Computed values

Within HSE06 hybrid DFT, a substitutional Se impurity at the As site in AlB3P3As [#6] (1 of 8 replaced) (remark: doubtful: it includes the strain energy of another functional's geometry) is found to have a ΔE_sub of 1.4 eV.
Within DFT-LDA, the (001) surface of IrPTe [Pbca] (12.2 Å film) is found to have an E_vac − E_CBM of 4.5 eV.
Within DFT (PBEsol), a (010) slab of ytterbium fluoride (thickness ~10 Å, Br replacing the outermost F atoms) is found to have a mean NN distance of 2.307 Å, a vertical distance between the top and bottom atoms of 11.48 Å and a substituent–host nearest-neighbor distance in the film of 2.900 Å.
Within DFT (PBEsol), the (100) ZnHfMg surface [#129] (8.0 Å thick layer) is found to have a surface energy of 1.4 J/m².
Within HSE06 hybrid DFT, a substitutional Ge impurity at the Sb site (site 2 of 3) in ordered In0.5Al0.5P0.25Sb0.75 [#1] (1 of 12 replaced) (remark: doubtful: it includes the strain energy of another functional's geometry) is found to have a ΔE_sub of 1.1 eV.
ZnBeS2 [#122] was studied in LDA+U, where its theoretical smallest direct gap equals 3.021 eV.
Within MACE-MPA-0 (machine-learned potential), the (100) NiCaAsN surface [#129] (5.5 Å thick layer) is found to have a surface energy of 1.0 J/m².
the (010) AgLaCaTe3 surface [#11] (4.3 Å thick layer) was studied in HSE06 hybrid DFT, where its theoretical electronic band gap equals 2.5 eV.
the (010) GaCdAgTe3 surface [#8] (6.7 Å thick layer) was studied in HSE06 hybrid DFT, where its mean NN distance equals 2.647 Å, its extent of the slab's atomic coordinates along the surface normal equals 5.048 Å and its shortest interatomic distance d_min equals 2.534 Å.
Within r2SCAN meta-GGA, a substitutional Pb impurity at the Al site (site 2 of 5) in Al7AuLa2 [#99] (1 of 28 replaced) is found to have a density of states within about 0.4 eV of the Fermi energy of 0.381 states/eV per atom.
WVAsP [#31] was studied in r2SCAN meta-GGA, where its cell parameter a equals 3.321 Å, its cell parameter along the b axis equals 5.760 Å, its lattice parameter c equals 6.233 Å, its mass density equals 9.491 g/cm³, its mean NN distance equals 2.413 Å and its shortest interatomic distance d_min equals 2.370 Å.
Within r2SCAN+D3(BJ)+SOC, the (100) surface of HgZn4Te5 [I-4m2] (4.4 Å film) (remark: doubtful: it includes the strain energy of another functional's geometry) is found to have a surface energy of 0.3 J/m².